Calculations on hexagonal MgBi [P-6m2, No. 187] (+2% biaxial strain in (0001), no Poisson relaxation) with PET-OMAD-S (machine-learned potential) yield a lowest zone-center optical phonon frequency (negative if imaginary) of 115.7 cm-1.
Calculations on orthorhombic Fe2CoMnB2 [Fmm2, No. 42] with DFT-LDA yield a theoretical energy band gap of 0.00 eV.
With GGA-PBEsol, we obtain for tetragonal TiRuIrAl [P4mm, No. 99] (+1% strain applied along the [110] axis) a lowest zone-center optical phonon frequency (negative if imaginary) of 140.8 cm-1.
With r²SCAN, we obtain for an ultrathin sheet of GeTe a VBM depth below vacuum of 4.28 eV.